First-principles data

amorphous WO3 with 4.1 OH per nm² (a model of tungsten's native oxide), carrying the product of Ru(PhEt)(Et-chd) → Ru(PhEt)* + Et-chd, reaction Ru(PhEt)* + H2 → RuH(PhEt)* + H* (with that H on an atom that held the fragment), 1.46 nm² cell, gas at 10 Pa | transition-state theory on optB88-vdW//r²SCAN+rVV10 (remark: not checked against measurements; a lower path may exist; its electronic state is in doubt; one patch of a glass that a learned potential made; the precursor's own reaction is doubtful) | k$_{B}$ T² d ln k/dT for the reaction from the adsorbed state at 250 °C: 0.50 eV | decadic logarithm of the rate coefficient in s⁻¹ for reaction out of the adsorbed state at 250 °C: 7.4 | log10 of the site-normalised forward rate (s⁻¹) at 250 °C, reverse step neglected: -0.1
hexagonal La$_{2}$O$_{3}$(0001) surface with a hydroxyl density of 10.0 OH/nm², reaction O-H* + MoCl5 → O-MoCl4* + HCl at a full inhibitor layer of aniline (bound by aniline + OH* → C6H6N* + H2O; 3.3 per nm²), surface cell area 1.20 nm², p = 10 Pa | transition-state theory on rev-vdW-DF2//r²SCAN+rVV10 (remark: not checked against measurements; a surface atom is drawn up, over an unknown barrier; from a constrained structure, not a true saddle; other bonds change too; the adsorbed precursor is ionized, so this holds only at about one per cell; the reference layer relaxed to a lower form; the slab has a lower form; the surface has many forms, and lower ones may exist; the true top may be higher; with estimated vibrations) | base-10 logarithm of the per-site net rate in s⁻¹ at 250 °C, assuming no competing reactions: -5.9 | base-10 logarithm of the per-site net rate in s⁻¹ at 400 °C, assuming no competing reactions: -4.9 | base-10 logarithm of the per-site net rate in s⁻¹ at 550 °C, assuming no competing reactions: -4.3
bare W(110) slab, reaction SiH3(NSi2H6) → SiH3(NSi2H6)* (between the inhibitors) at a full inhibitor layer of aniline (bound by aniline → C6H6N* + ½ H2; 2.7 per nm²), surface cell area 1.48 nm², p = 10 Pa | transition-state theory on rev-vdW-DF2//r²SCAN+rVV10 (remark: not checked against measurements; from a constrained structure, not a true saddle; the inhibitors move aside, over an unknown barrier; the top may be a constrained point on the way into the layer; with estimated vibrations) | decadic logarithm of the rate coefficient in s⁻¹ for reaction out of the adsorbed state at 250 °C: 8.5
amorphous HfO$_{2}$ with 6.7×10¹⁴ OH/cm², reaction O-H* + HfCl4 → O-HfCl3* + HCl at a full inhibitor layer of FC6H4NH2 (bound by FC6H4NH2 + OH* → C6H5NF* + H2O; 3.3 per nm²), in-plane cell area 1.19 nm² | ωB97M-V//r²SCAN+rVV10 (remark: not checked against measurements; one patch of a glass that a learned potential made) | reaction energy including product desorption, relative to the separated reactants: -0.66 eV
bare Ru(0001) slab, bis(ethylcyclopentadienyl)ruthenium adsorbed on a full inhibitor layer of 1-octanethiol (bound by OctSH → C8H17S* + ½ H2; 5.7 per nm²), surface cell area 1.57 nm², p = 10 Pa | transition-state theory on optB88-vdW//r²SCAN+rVV10 (remark: not checked against measurements; with estimated vibrations) | log10 of the equilibrium fractional coverage by the intact molecule at 250 °C, ignoring reactions: -9.3
bare Pt(111) slab, HfCl4 adsorbed on a full inhibitor layer of butylphosphonic acid (bound by BuPO3H2 → PC4H10O3* + ½ H2; 4.8 per nm²), in-plane cell area 1.67 nm² | r²SCAN+rVV10 (remark: not checked against measurements; includes a rearrangement of the surface) | molecular adsorption energy (negative if bound): -0.97 eV
amorphous Al$_{2}$O$_{3}$ with 7.2×10¹⁴ OH/cm², reaction O-H* + MoO2(acac)2 → O-MoO2(acac)* + Hacac (MoO2(acac)2 = bis(acetylacetonato)dioxomolybdenum) at a full inhibitor layer of (dimethylamino)trimethylsilane (bound by SiMe3(NMe2) + H* → SiC3H9* + C2H7N; 2.7 per nm²), in-plane cell area 1.11 nm² | r²SCAN+rVV10 (remark: not checked against measurements; one patch of a glass that a learned potential made; the slab has a lower form) | ΔE$_{r}$ for forming the adsorbed products from the non-interacting reactants: -0.60 eV | reaction energy including product desorption, relative to the separated reactants: -0.11 eV
clean TiN(100) surface, reaction Ru(tmm)(CO)3 → Ru(tmm)(CO)2* + CO* (Ru(tmm)(CO)3 = tricarbonyl(trimethylenemethane)ruthenium) at a full inhibitor layer of 1,2-ethanedithiol (bound by ethanedithiol → C2H5S2* + ½ H2; 3.4 per nm²), surface cell area 1.78 nm², p = 10 Pa | transition-state theory on optB88-vdW//r²SCAN+rVV10 (remark: not checked against measurements; an unconfirmed saddle; its electronic state is in doubt; the product can fall back, so it assumes a further step that takes 1 s; the reference layer relaxed to a lower form; with estimated vibrations) | base-10 logarithm of the per-site net rate in s⁻¹ at 150 °C, assuming no competing reactions: -15.9 | base-10 logarithm of the per-site net rate in s⁻¹ at 250 °C, assuming no competing reactions: -14.9 | base-10 logarithm of the per-site net rate in s⁻¹ at 350 °C, assuming no competing reactions: -14.7
hydroxylated wurtzite ZnO(0001), with 5.6 bridging OH per nm², reaction HfCl4 → HfCl3* + Cl* at a full inhibitor layer of (dimethylamino)trimethylsilane (bound by SiMe3(NMe2) + H* → SiC3H9* + C2H7N; 2.8 per nm²), less one molecule per cell,, 1.44 nm² cell | HSE06-D3(BJ)//r²SCAN+rVV10 (remark: not checked against measurements; the polar slab has an unscreened field) | transition-state energy relative to the separated reactants: -3.38 eV | E$_{a}$ from the adsorbed state: 0.52 eV | ΔE$_{r}$ for forming the adsorbed products from the non-interacting reactants: -3.50 eV
amorphous Si3N4 with 4.3 NH2 and 4.3 NH per nm², carrying the product of N-H* + Ru(EtCp)(NC4H4) → N-Ru(EtCp)* + pyrrole, reaction Ru(EtCp)* + H2 → RuH(EtCp)* + H* (with that H on an atom that held the fragment), 1.16 nm² cell | optB88-vdW//r²SCAN+rVV10 (remark: not checked against measurements; a higher saddle may lie on the way; a lower path may exist; its edge-sharing tetrahedra may be unusually reactive; one patch of a glass that a learned potential made; the precursor's own reaction is doubtful; the slab has a lower form) | E$_{a}$ from the adsorbed state: 1.07 eV | transition-state energy relative to the separated reactants: 0.94 eV
disordered RuO2 layer on Ru(0001), with 3.8 OH per nm² (a model of ruthenium's native oxide), carrying the product of MoCl5 → MoCl4* + Cl*, H2 adsorbed, surface cell area 1.57 nm², p = 10 Pa | transition-state theory on r²SCAN+rVV10 (remark: not checked against measurements; a structure isn't fully relaxed; one patch of a glass that a learned potential made; the precursor's own reaction is doubtful) | log10 of the equilibrium fractional coverage by the intact molecule at 250 °C, ignoring reactions: -7.6
Mo(110) with a (2×1) overlayer of 0.5 ML O in threefold hollow sites, reaction MoCl5 → MoCl4* + Cl*, surface cell area 1.12 nm², p = 10 Pa | transition-state theory on optB88-vdW//r²SCAN+rVV10 (remark: r2SCAN+rVV10 missed its lab check on sticking probabilities; a higher saddle may lie on the way; an upper limit; includes a rearrangement of the surface; no saddle was found; the adsorbed molecule has a nearly broken bond) | base-10 logarithm of the per-site net rate in s⁻¹ at 150 °C, assuming no competing reactions: 4.2 | base-10 logarithm of the per-site net rate in s⁻¹ at 250 °C, assuming no competing reactions: 4.1 | base-10 logarithm of the per-site net rate in s⁻¹ at 350 °C, assuming no competing reactions: 4.1 | base-10 logarithm of the per-site net rate in s⁻¹ at 450 °C, assuming no competing reactions: 4.1